Calculated properties

With HSE03, we obtain for a free-standing 2D crystal of Bi$_2$Te$_3$ (-1% biaxial strain in its plane) (remark: doubtful: the k-points may have missed a band edge, or a crossing of bands) an ionization potential of 5.6 eV.
With SCAN, we obtain for Pt$_2$Ni$_2$GeSi$_3$ (Pm, No. 6) (remark: doubtful: it includes the strain energy of another functional's geometry) a formation energy from the elements of -0.6 eV/atom.